Simulation summary

## Zr₂AlSi₂ (zirconium aluminum silicide) (space group Immm, No. 71)
r²SCAN+SOC results
formation energy: -0.80 eV per atom

## intermetallic HfTiNi₂W₂ (space group Imm2, No. 44)
HSE results
volume: 15.4 Å³ per atom

## GeSi₄C₅ (space group P3m1, No. 156)
TPSSh results
computed smallest direct gap: 3.492 eV

## L12 VIr₃
PBEsol+DMFT results
largest lasting moment of a d shell in the paramagnet: 0.147 μB
largest instantaneous moment of a d shell: 1.818 μB
mass enhancement of the quasiparticles: 1.092

## intermetallic RhCo₅ (space group P4/mmm, No. 123), in the RhCu₅ lattice
r²SCAN results
lowest optical phonon at the zone centre (negative if imaginary): 100.8 cm⁻¹

## Cs₂KRhH₆ (cesium potassium rhodium hydride) (space group Fm3̄m, No. 225)
r²SCAN+rVV10 results
volume: 16.8 Å³ per atom

## intermetallic TiCo₄Pt (space group F4̄3m, No. 216)
r²SCAN+rVV10 results
remark: doubtful
density of states within about 0.2 eV of the Fermi level: 1.139 states/eV per atom
spin polarisation near the Fermi level: -58.02 %
largest spin moment on one atom: 1.828 μB

## intermetallic FeCo (space group Amm2, No. 38)
OFR2 results
density of states within about 0.2 eV of the Fermi level: 1.279 states/eV per atom
spin polarisation near the Fermi level: -28.26 %
largest spin moment on one atom: 2.465 μB
experiment: FeCo (ordered CsCl type, Pm-3m): ordered moment = 3.05 μB (for Fe, approximate)